Simulation summary

GdVO4 (I41/a) / r2SCAN, with HSE06's ε∞ / static k value: 16
Mo<sub>8</sub>O<sub>10</sub>Zn (I4<sub>1</sub>md), (110)-oriented surface / r2SCAN+rVV10 / surface energy: 2.5 J/m2
Fe<sub>2</sub>P<sub>2</sub>Zr (I4/mmm) / r2SCAN / formation enthalpy: -0.8 eV/atom
O<sub>17</sub>Pb<sub>15</sub>Ti (Pmm2) / the study of doping limits (r2SCAN+rVV10, against HSE06's band edges) / upper limit of the Fermi level under n-type doping, measured down from the CBM: -0.37 eV
NdPS (Pnma) / HSE06 (remark: 4f levels left out) / calculated E<sub>gap</sub>: 0.8 eV
Ruddlesden–Popper Ba<sub>3</sub>O<sub>7</sub>Sn<sub>2</sub> / DD-RSH-CAM with spin-orbit coupling / calculated E<sub>gap</sub>: 4.8 eV
Al<sub>4</sub>Er<sub>2</sub>Ge<sub>2</sub>Rh (I4/mmm) / r2SCAN / crystal density: 6.82 g/cm^3 / E<sub>compound</sub> − E<sub>competing</sub> phases: -40 meV per atom / electronic DOS g(E<sub>F</sub>): 0.21 per eV per atom
In2GeSe4 (C2/m) / HSE06 / calculated minimum direct band gap: 1.06 eV
CuAu-ordered Ga2AsP (P-4m2), (113) surface / r2SCAN / surface energy: 1.0 J/m2
CaLa<sub>2</sub>Ni<sub>6</sub> (P6/mmm) / r2SCAN / formation enthalpy: -0.2 eV/atom
Ca<sub>7</sub>CdO<sub>40</sub>Sn<sub>16</sub> (Fmm2) / HSE06 / calculated E<sub>gap</sub>: 3.0 eV
O<sub>25</sub>Ta<sub>9</sub>V (I-4), Mo substituting for Ta / r2SCAN, against HSE06's band edges / donor CTL below the CB minimum: 1.30 eV / acceptor ionization energy: 3.87 eV / depth of the defect's deepest level from the nearer band edge: 1.30 eV
uranium nitride (UN) (Fm-3m), neutral N vacancy defect / PBEsol / change in net magnetic moment per vacancy: 1.82 μ_B
AgPb<sub>11</sub>Sn<sub>4</sub>Te<sub>16</sub> (P1) / HSEsol / formation enthalpy: -0.4 eV/atom
SrNdCoO4 (I4mm) / r2SCAN / crystal density: 6.81 g/cm^3 / E<sub>compound</sub> − E<sub>competing</sub> phases: -19 meV per atom
InS<sub>3</sub>Y (P2<sub>1</sub>/m) / an optimally tuned hybrid with spin-orbit coupling / calculated E<sub>gap</sub>: 3.7 eV
As<sub>2</sub>Ba<sub>2</sub>Cd (Cmc2<sub>1</sub>), (021)-oriented surface / r2SCAN+rVV10 (remark: may be polar) / surface energy: 0.7 J/m2
Cu<sub>3</sub>Se<sub>2</sub>Te<sub>2</sub>V (Cmm2) / r2SCAN+rVV10 / cell volume per atom: 23 Å3/atom
Al32AsN31 (P-43m), (110) surface / r2SCAN / surface energy: 2.2 J/m2
Ga<sub>2</sub>IrLi (Fm-3m) / r2SCAN+rVV10 / elongation of the Wulff shape: 1 / degree of flatness of the equilibrium particle shape: 1 / average surface energy γ<sub>avg</sub> of the Wulff particle: 1.261 J/m2 / energy of formation of a 5 nm nanocrystal: -0.389 eV/atom / equilibrium morphology sphericity: 0.95
CuKO (I4/mmm) / r2SCAN+rVV10 / position of the hole polaron level relative to the valence band edge: 0.48 eV / self-trapped hole (STH) binding energy: 0.168 eV
BaSrZrSnO6 (F-43m) / r2SCAN+rVV10 / B<sub>0</sub>: 169 GPa
Co<sub>4</sub>La<sub>3</sub>Si<sub>4</sub> (Immm), (103)-oriented surface / r2SCAN / electron work function: 3.0 eV
Ga<sub>3</sub>Ru<sub>4</sub>Ta (I4/mmm) / r2SCAN / cell volume per atom: 14 Å3/atom